third transition state for cleavage of the Ge–Si bond in the SiGe cluster model GeH(SiH₃)F-SiH₃ by OH⁻ in aqueous solution, 3 further explicit waters, etchant at 1 mol/L, associative path; at this point: H transfer
functional: ωB97M-V/SMD//B3LYP-D4
intrinsic atomic orbital charge on the leaving Si: -0.04 e

aluminium arsenide [F-43m, cubic], O_As at the Al core of the 30° Shockley partial dislocation, Burgers vector 1/6⟨112⟩, line along ⟨110⟩, glide plane (111), core structure: glide set, with its core atoms paired along the line, one defect per 16.1 Å of line
functional: DFT (r2SCAN)
remark: this method missed its lab check in Si; includes the potential of a charged line, which depends on the cell
binding energy to the dislocation (positive if they attract, Fermi level 0.69 eV above the valence band): 1.11 eV
binding energy to the dislocation (positive if they attract, Fermi level 1.4 eV above the valence band): 1.05 eV

fluorinated m-HfO₂(-111) with 18.3 F/nm², reaction Hf(OCH3)2* + F* + CH3OH(g) → Hf(OCH3)3* + HF(g) at a top Hf atom (originally bonded to 6 F; already out on the surface, 6.3 Å from its lattice site), restructured surface, 1.31 nm² supercell
functional: RPBE//r²SCAN+rVV10
remark: not checked against measurements; includes a rearrangement of the surface; the surface has many rebuilt forms, and lower ones may exist; the surface is metastable, as it has a lower form
reaction energy of the ligand's uptake: 0.44 eV

amorphous Al2O3 on amorphous In3GaZn2O8, Zn atom (bonded to 4 O at 1.91 to 2.05 Å; 1.7 Å from the defect's centre; 5.2 Å into the amorphous In3GaZn2O8 from the interface) at an O vacancy (charge +2; 5.2 Å into the amorphous In3GaZn2O8 from the interface) in a stack
functional: HSE06 ΔSCF
remark: atoms' shifts narrowly missed their lab check; one small model of the interface; includes a wider rearrangement of the stack
core-level Zn 2p binding-energy shift (relative to the mean line inside the amorphous In3GaZn2O8 without the defect): 0.73 eV